Calculated properties

Q: What does HSEsol give for YScTa2O8 (P2) (remark: doubtful: it includes the strain energy of another functional's geometry)?
A: The enthalpy of mixing ΔH_mix from the P2/c end members YTaO4 and ScTaO4 is 21.63 meV atom⁻¹.